Calculated properties

monoclinic ZrO2, N-on-O substitution paired with a Mg-on-Zr substitution (NO–MgZr), charge +2, spin 1/2, on the O site with 3 Zr at a mean 2.09 Å, about C1 symmetry, nucleus: Zr with 7 O at 2.04 to 2.47 Å, 3.54 Å from the atom with the most spin by HSE06 (remark: the isotropic part is numerically unsure by about 3 MHz; the isotropic part lacks core polarization) → isotropic component of the ⁹¹Zr hyperfine tensor -4.50 MHz